Computed values

formula	symmetry	system	method	formation energy [eV]
As₃Cd₄Cs	R3̄m	neutral Vac(Cd) (4-fold site), pure-element reservoirs, 32-atom supercell	DFT-PBEsol	1.06
Ga₂InN₃	P3m1	neutral Inᵢ, pure-element reservoirs, 36-atom supercell	DFT-PBEsol	6.64
stage-1 C₆Li	-	neutral Vac(Li), -3% biaxial (0001) strain, 42-atom supercell, C-rich conditions	PET-MAD-S 1.6 (machine-learned potential)	-0.47
beta-MoB	Cmcm	neutral O interstitial, 28-atom cell, Mo-rich	DFT-PBEsol	2.99